- Ga4GeSb2Se (I-42m): HSE06+SOC intrinsic S at 300 K -580 μV K⁻¹, intrinsic S at 600 K -309 μV K⁻¹, intrinsic S at 900 K -213 μV K⁻¹
- Ba$_{2}$Ag$_{2}$AsP (P$\bar{6}$m2): r2SCAN+SOC (remark: The undoped crystal's own electrons and holes change the coefficient by 10 μV/K or more up to 10¹⁸ per cm³ at 600 K and up to 10¹⁹ at 900 K, and the second set's often at heavier doping and lower temperature too. Those values hang on the gap, and on giving electrons and holes the same relaxation time. r2SCAN usually makes a gap too narrow. HSE06 gives these bands a gap of 0.74 eV) intrinsic S at 300 K 332 μV K⁻¹, intrinsic S at 600 K 161 μV K⁻¹, intrinsic S at 900 K 108 μV K⁻¹
- CdZnO$_{2}$ (Pna2$_{1}$): r2SCAN+SOC (remark: The undoped crystal's own electrons and holes change the coefficient by 10 μV/K or more up to 10¹⁹ per cm³ at 600 K and up to 10²⁰ at 900 K, and the second set's often at heavier doping and lower temperature too. Those values, of which some even have their sign reversed, hang on the gap, and on giving electrons and holes the same relaxation time. r2SCAN usually makes a gap too narrow. HSE06 gives these bands a gap of 1.59 eV) Seebeck coefficient along c at zero doping and T = 300 K -711 μV K⁻¹, Seebeck coefficient along c at zero doping and T = 600 K -343 μV K⁻¹, Seebeck coefficient along c at zero doping and T = 900 K -228 μV K⁻¹
- Cd$_{5}$SeS$_{4}$ (R3m): HSE06+SOC thermopower S (undoped, a direction, 900 K) -537 μV K⁻¹, Seebeck coefficient along c at zero doping and T = 900 K -995 μV K⁻¹